Computed values

crystal  symmetry  system  method  theoretical E_g [eV]
Ti4VCN4  Immm  -  DFT-PBE  0.00
(11-20)-oriented Ga4AlP2As3 surface  R3m  t_film = 7.8 Å  DFT-r2SCAN  1.31